## La2ZnSb4 [P-4m2, No. 115]
PBEsol results
volume per atom: 27.6 Å3/atom

## Pd5Ag2Se [I4mm, No. 107]
HSE03+SOC results
volume per atom: 16.4 Å3/atom